DFT results

Compound	Space group	System	Theory	Remark	γ_surf [J/m^2]
NbRu3Ge2	P4/mmm, tetragonal	(101) face, 8.6 Å thick film	mBEEF	doubtful: it includes the strain energy of another functional's geometry	2.05